first transition state in the aqueous cleavage of the Si-N bond of SiF3-N(SiH3)2 (a cluster model of silicon nitride) by HF with acetic acid, 3 further explicit waters, etchant at 1 mol/L, its parts already together, associative path; at this point: Si-F forms and H transfer by B3LYP-D4/C-PCM -> Si–N_LG distance (LG: leaving group) 1.685 angstrom, imaginary frequency (absolute value) 178 cm^-1, Si···F distance for the bond being formed 2.416 angstrom, bond angle between the attacking and departing groups 82 degrees
second intermediate species in Si–N bond rupture via HF attack on Si(NHSiH₃)(OH)₂-NHSiH₃ (a molecular model of silicon nitride) in water, 3 further explicit waters, etchant at 1 mol/L, associative path; at this point: adduct by B3LYP-D4/C-PCM -> Si–N_LG distance (LG: leaving group) 2.034 angstrom, new Si–F bond length 1.711 angstrom, angle between the newly formed bond and the leaving-group bond 175 degrees
second transition state in the aqueous cleavage of the Si-N bond of Si(OH)3-NHSiH3 (a cluster model of silicon nitride) by HO2⁻ (keeping its O-O bond), 3 further explicit waters, etchant at 1 mol/L, associative path; at this point: H transfer by B3LYP-D4/C-PCM -> Si–N_LG distance (LG: leaving group) 1.907 angstrom, imaginary frequency (absolute value) 926 cm^-1
the first intermediate in the aqueous cleavage of the Si-N bond of Si(CH3)(NH2)2-NHSiH3 (a cluster model of SiCN) by water, 3 further explicit waters, in pure water, associative path; at this point: adduct by B3LYP-D4/C-PCM -> Si–N_LG distance (LG: leaving group) 1.746 angstrom, new Si–O bond length 1.766 angstrom, angle between the newly formed bond and the leaving-group bond 93 degrees
third transition state in the aqueous cleavage of the Si-N bond of Si(NH2)2(OH)-NHSiH3 (a cluster model of silicon nitride) by HF2⁻ with NH4⁺, 3 further explicit waters, etchant at 1 mol/L, its parts already together, associative path; at this point: Si-F forms by B3LYP-D4/C-PCM -> Si–N_LG distance (LG: leaving group) 1.736 angstrom, imaginary frequency (absolute value) 144 cm^-1, Si···F distance for the bond being formed 2.505 angstrom, bond angle between the attacking and departing groups 83 degrees
first intermediate in the aqueous cleavage of the Si-N bond of Si(NHSiH3)(OH)2-NHSiH3 (a cluster model of silicon nitride) by F⁻, 3 further explicit waters, etchant at 1 mol/L, associative path; at this point: adduct by B3LYP-D4/C-PCM -> Si–N_LG distance (LG: leaving group) 1.744 angstrom, new Si–F bond length 1.767 angstrom, angle between the newly formed bond and the leaving-group bond 88 degrees
the first intermediate in the aqueous cleavage of the Si-N bond of Si(NH2)3-N(SiH3)2 (a cluster model of silicon nitride) by NH3, 3 further explicit waters, etchant at 1 mol/L, associative path; at this point: adduct by B3LYP-D4/C-PCM -> Si–N_LG distance (LG: leaving group) 1.826 angstrom, new Si–O bond length 1.658 angstrom, angle between the newly formed bond and the leaving-group bond 94 degrees
the first transition state in the aqueous cleavage of the Si-N bond of Si(NHSiH3)(OSiH3)(OH)-NHSiH3 (a cluster model of silicon oxynitride) by HF, 3 further explicit waters, etchant at 1 mol/L, associative path; at this point: Si-F forms by B3LYP-D4/C-PCM -> Si–N_LG distance (LG: leaving group) 1.690 angstrom, imaginary frequency (absolute value) 106 cm^-1, Si···F distance for the bond being formed 2.481 angstrom, bond angle between the attacking and departing groups 79 degrees
TS3 for Si–N cleavage in Si(OH)₃-NHSiH₃ (Si3N4 cluster model) by NH₃ in water, 3 further explicit waters, etchant at 1 mol/L, associative path; at this point: Si-N forms by B3LYP-D4/C-PCM -> Si–N_LG distance (LG: leaving group) 1.974 angstrom, imaginary frequency (absolute value) 136 cm^-1, Si···N distance for the bond being formed 2.722 angstrom, bond angle between the attacking and departing groups 83 degrees
TS2 of Si-N scission by HF(aq) (silicon nitride modeled as the cluster Si(NHSiH₃)₂F-NHSiH₃), 3 further explicit waters, etchant at 1 mol/L, associative path; at this point: H transfer by B3LYP-D4/C-PCM -> Si–N_LG distance (LG: leaving group) 1.805 angstrom, imaginary frequency (absolute value) 506 cm^-1
transition state of the gas-phase reaction Si(CH3)2(N(CH3)2)2 + Si(OH)(OSiH3)3 → Si(CH3)2(N(CH3)2)(OSi(OSiH3)3) + HN(CH3)2, singlet path; second reactant: a molecular model of a lone silanol; surface modeled: silica by ωB97X-D3(BJ) -> breaking Si–N bond length 1.92 angstrom, Si-N Mayer bond order (breaking bond) 0.72, breaking H–O bond length 1.75 angstrom, H-O Mayer bond order (breaking bond) 0.09, incipient Si–O bond distance 2.32 angstrom, MBO of the forming Si–O bond 0.28
the third transition state in the aqueous cleavage of the Si-N bond of SiF3-N(SiH3)2 (a cluster model of silicon nitride) by F⁻ with NH4⁺, 3 further explicit waters, etchant at 1 mol/L, its parts already together, associative path; at this point: H transfer by B3LYP-D4/C-PCM -> Si–N_LG distance (LG: leaving group) 1.888 angstrom, imaginary frequency (absolute value) 1072 cm^-1
first intermediate in the aqueous cleavage of the Si-N bond of Si(OH)3-NHSiH3 (a cluster model of silicon nitride) by water (helped by H2PO4⁻), 3 further explicit waters, etchant at 1 mol/L, associative path; at this point: adduct by B3LYP-D4/C-PCM -> Si–N_LG distance (LG: leaving group) 1.973 angstrom
first transition state in the aqueous cleavage of the Si-N bond of Si(NHSiH3)(OSiH3)(OH)-NHSiH3 (a cluster model of silicon oxynitride) by acid hydrolysis with H3O⁺, 3 further explicit waters, etchant at 1 mol/L, associative path; at this point: Si-O forms by B3LYP-D4/C-PCM -> Si–N_LG distance (LG: leaving group) 1.894 angstrom, imaginary frequency (absolute value) 115 cm^-1, Si···O distance for the bond being formed 2.427 angstrom, bond angle between the attacking and departing groups 175 degrees
the second transition state in the aqueous cleavage of the Si-N bond of Si(NH2)2-NH in the ring Si(NH2)2NH(SiH2NH)3 (a cluster model of silicon nitride) by HF, 3 further explicit waters, etchant at 1 mol/L, associative path; at this point: 2 H transfers by B3LYP-D4/C-PCM -> Si–N_LG distance (LG: leaving group) 1.857 angstrom, imaginary frequency (absolute value) 849 cm^-1
the first transition state in the aqueous cleavage of the Si-N bond of Si(OH)3-NHBH2 (a cluster model of SiBN) by HF with H3O⁺, 3 further explicit waters, etchant at 1 mol/L, its parts already together, associative path; at this point: Si-F forms and 3 H transfers by B3LYP-D4/C-PCM -> Si–N_LG distance (LG: leaving group) 1.738 angstrom, imaginary frequency (absolute value) 188 cm^-1, Si···F distance for the bond being formed 2.225 angstrom, bond angle between the attacking and departing groups 81 degrees